According to HSE06 hybrid DFT, a S dopant on an O site (S_{O}) in β-gallia [C2/m, No. 12] (on the O site with 3 Ga neighbours at a mean 1.91 Å, net spin 0 μB at charge +4 and 1 μB at charge +3, in a metastable form at charge +4) (remark: it has rearranged away from the named sites; the same atoms are lower as another defect; a lower electronic state was found; one charge is never the lowest (negative U); one vibration describes it poorly; the host also self-traps holes; from an extrapolated curve; such barriers missed their lab check, and real ones can be far lower) has a non-radiative hole-capture barrier by Marcus theory, starting from charge state +3 of 0.09 eV.